First-principles data

Crystal; Space group; System; Theory; Remark; Result
hexagonal GeO2; -; Ni_Ge defect, 1 of 9 replaced; DD-r2SCANH; -; "calculated E_gap (HOMO-LUMO) 2.715 eV; net spin magnetization integrated over the cell 4 μ_B; largest atomic spin magnetic moment 2.243 μ_B"
K3AuSn4; Pmmn; Sb_Sn defect (site 2 of 2), 1 of 16 replaced; r2SCAN+rVV10; -; calculated E_gap (HOMO-LUMO) 0.000 eV
In7GaPAs7; P1; neutral V_As defect (site 2 of 7), 32-site supercell; vdW-DF-cx; -; calculated E_gap (HOMO-LUMO) 0.000 eV
SnGe3Si6; Imm2; neutral V_Ge defect (site 3 of 3), 30-site supercell; GFN1-xTB (tight binding); doubtful: a label or description may not fit the structure that was computed; calculated E_gap (HOMO-LUMO) 0.000 eV
C; R-3m; -; HSE; -; calculated E_gap (HOMO-LUMO) 0.000 eV
In2Ga2PSb3; Amm2; Si_Ga defect (next to 4 Sb), 1 of 8 replaced; SCAN+rVV10; -; calculated E_gap (HOMO-LUMO) 0.000 eV
CaGd2O4; Fd-3m; P_O defect, 1 of 16 replaced; HISS; -; "calculated E_gap (HOMO-LUMO) 1.694 eV; net spin magnetization integrated over the cell 57 μ_B; largest atomic spin magnetic moment 6.934 μ_B"
CaPb15Se16; Im-3m; -; GGA-PBEsol; -; "calculated E_gap (HOMO-LUMO) 0.194 eV; calculated largest gap near E_F 0.351 eV"
MgCd5S2Te4; P3m1; P_Te defect (site 3 of 4), 1 of 12 replaced; r2SCAN+D3(BJ)-ATM; -; calculated E_gap (HOMO-LUMO) 0.000 eV
BaInVF6; P3m1; neutral Cu_i defect, 27-site supercell; HSE; -; "calculated E_gap (HOMO-LUMO) 0.066 eV; net spin magnetization integrated over the cell 7 μ_B; largest atomic spin magnetic moment 1.925 μ_B"
Cs4Sb2O5; Cm; neutral V_Sb defect (site 2 of 2), 44-site supercell; DD-RSH-CAM; -; "calculated E_gap (HOMO-LUMO) 2.398 eV; net spin magnetization integrated over the cell 3 μ_B; largest atomic spin magnetic moment 0.776 μ_B"
Ga7PAs6; Cm; neutral As vacancy (site 4 of 6), 28-atom cell; HSE; -; calculated E_gap (HOMO-LUMO) 0.000 eV
Ba3MgFe2O9; P-3m1; neutral Ba vacancy (site 2 of 2), 30-atom cell; WC; doubtful: the moment doesn't fit the electron count, so bands are partly filled on this k-mesh; calculated E_gap (HOMO-LUMO) 0.000 eV
pyrite-type PtN2; -; W_Pt defect, 1 of 8 replaced; HSE; -; "calculated E_gap (HOMO-LUMO) 0.000 eV; net spin magnetization integrated over the cell 2 μ_B; largest atomic spin magnetic moment 1.623 μ_B"
Cd3Hg3SeTe5; P1; neutral Cd vacancy (site 3 of 3), 24-atom cell; GGA-PBEsol; -; calculated E_gap (HOMO-LUMO) 0.000 eV
NaAuI4O12; P1; W_I defect (site 2 of 4), 1 of 8 replaced; optB86b-vdW; -; calculated E_gap (HOMO-LUMO) 0.435 eV
AuCoO2; P63/mmc; neutral H interstitial, 32-atom cell; GGA-PBEsol; -; calculated E_gap (HOMO-LUMO) 0.000 eV
AuNbS3; P21/m; -; LDA; -; calculated E_gap (HOMO-LUMO) 0.000 eV
In4NAs3; P-4m2; -; HSE; -; calculated E_gap (HOMO-LUMO) 0.000 eV
Al3NP2; P3m1; neutral V_N defect (4-fold site), 36-site supercell; r2SCAN0; -; "calculated E_gap (HOMO-LUMO) 0.981 eV; net spin magnetization integrated over the cell 1 μ_B; largest atomic spin magnetic moment 0.066 μ_B"
Si2Te; -; Cl substituting for Te in a sheet, 1 in 8; GGA-PBEsol; -; calculated E_gap (HOMO-LUMO) 0.000 eV
Ge5Si11; Cm; neutral Ge vacancy (site 4 of 5), 32-atom cell; HSE; -; calculated E_gap (HOMO-LUMO) 0.000 eV
Ni2SiO4; Fd-3m; P_Ni defect, 1 of 8 replaced; LDA; -; calculated E_gap (HOMO-LUMO) 0.084 eV
Ga3B3NAs5; P2; -; r²SCAN; -; calculated E_gap (HOMO-LUMO) 0.149 eV
SnSi11; Pm; As substituting for Si (site 6 of 11), 1 in 22; GFN1-xTB (tight binding); -; calculated E_gap (HOMO-LUMO) 0.000 eV
Ag2HgSnS2Se2; C2; Br substituting for S, 1 in 8; MS0; -; calculated E_gap (HOMO-LUMO) 0.000 eV
InAl3AsSb3; Pm; Hg_Al defect (next to 1 As and 3 Sb), 1 of 12 replaced; LDA; -; calculated E_gap (HOMO-LUMO) 0.000 eV
Ag2SnSe3; Fdd2; Mn_Ag defect (site 1 of 3), 1 of 8 replaced; HSE; doubtful: the moment doesn't fit the electron count, so bands are partly filled on this k-mesh; "calculated E_gap (HOMO-LUMO) 0.000 eV; net spin magnetization integrated over the cell 4.5 μ_B; largest atomic spin magnetic moment 4.390 μ_B"
Mg3MoO6; R-3; neutral H interstitial, 40-atom cell; DD-RSH-CAM; -; "calculated E_gap (HOMO-LUMO) 3.049 eV; net spin magnetization integrated over the cell 1 μ_B; largest atomic spin magnetic moment 0.859 μ_B"
HfZrSnSe6; -; Ta_Zr defect in a sheet, 1 of 4 replaced; HSE; -; calculated E_gap (HOMO-LUMO) 0.000 eV
C54 RuAl2; -; In_Ru defect, 1 of 8 replaced; GGA-PBEsol; -; calculated E_gap (HOMO-LUMO) 0.000 eV
ZnO; R3m; neutral Zn vacancy (site 3 of 3), 24-atom cell; DSH; -; "calculated E_gap (HOMO-LUMO) 1.407 eV; net spin magnetization integrated over the cell 2 μ_B; largest atomic spin magnetic moment 0.642 μ_B"